DFT results

Formula	System	Theory	Remark	Result
clean Ir(111)	ordered monolayer of the phosphonic acid C12H24F3O3P (R-PO(OH)2 → RPO3H* + ½ H2, R = 12,12,12-trifluorododecyl), areal density 3.14 nm⁻², 1-molecule supercell	rev-vdW-DF2	-	N_gauche in the tails 0 per cell; average number of bonds to the surface 2 per molecule; bond length ⟨r(O_mol–Ir_surf)⟩ 2.15 Å
clean RuAl(110) surface	ordered monolayer of the carboxylic acid C12H24O2 (R-COOH → RCOO* + ½ H2, R = undecyl), areal density 3.19 nm⁻², 2-molecule supercell	rev-vdW-DF2	r2SCAN+rVV10's magnetism here may be an artefact	N_gauche in the tails 0 per cell; average number of bonds to the surface 2 per molecule; bond length ⟨r(O_mol–Al_surf)⟩ 1.90 Å; bond length ⟨r(O_mol–Ru_surf)⟩ 2.16 Å
bare tetragonal SrTiO3(001), TiO2-ended	ordered monolayer of the thiol C10H5F17S (R-SH → RS* + H*, R = 1H,1H,2H,2H-perfluorodecyl, H* on a surface anion), areal density 3.3 nm⁻², 1-molecule supercell	rev-vdW-DF2	-	N_gauche in the tails 0 per cell; average number of bonds to the surface 1 per molecule; adsorbate–surface S–Ti bond length 2.34 Å
hydroxylated (-111) surface of monoclinic ZrO₂, with 4.5 bridging OH per square nanometre	ordered monolayer of the silanetriol C8H20O3Si (O-H* + R-Si(OH)3 → O-Si(OH)2R* + H2O, R = octyl), areal density 4.51 nm⁻², 2-molecule supercell	rev-vdW-DF2	the silanes aren't cross-linked; includes a rearrangement of the surface	N_gauche in the tails 0 per cell; average number of bonds to the surface 2 per molecule; bond length ⟨r(Si_mol–O_surf)⟩ 1.64 Å; bond length ⟨r(O_mol–Zr_surf)⟩ 2.40 Å
bare Mo(110)	ordered monolayer of the alcohol C8H18O (R-OH → RO* + ½ H2, R = octyl), 4.09 molecules per nm², 2 per cell	rev-vdW-DF2	-	N_gauche in the tails 0 per cell; average number of bonds to the surface 3 per molecule; bond length ⟨r(O_mol–Mo_surf)⟩ 2.21 Å
clean NiAl(110) surface	ordered monolayer of the carboxylic acid C12H24O2 (R-COOH → RCOO* + ½ H2, R = undecyl), areal density 4.33 nm⁻², 1-molecule supercell	rev-vdW-DF2	-	N_gauche in the tails 0 per cell; average number of bonds to the surface 2 per molecule; bond length ⟨r(O_mol–Al_surf)⟩ 1.90 Å
hydroxylated wurtzite ZnO(0001), with 5.6 bridging OH per nm²	ordered monolayer of the silanetriol C10H7F17O3Si (O-H* + R-Si(OH)3 → O-Si(OH)2R* + H2O, R = 1H,1H,2H,2H-perfluorodecyl), areal density 2.22 nm⁻², 2-molecule supercell	rev-vdW-DF2	the polar slab has an unscreened field; the silanes aren't cross-linked; protons moved, so the layer isn't quite the equation's product; includes a rearrangement of the surface	N_gauche in the tails 0 per cell; average number of bonds to the surface 2.5 per molecule; bond length ⟨r(Si_mol–O_surf)⟩ 1.66 Å; bond length ⟨r(O_mol–Zn_surf)⟩ 1.98 Å